DFT results

paramontroseite vanadium dioxide by r2SCAN+U → largest atomic moment 0.88 μB, magnetisation 0.36 T, size of the spin polarisation at Fermi level 100 %, lead of parallel spins over the best other order 10.5 meV per magnetic atom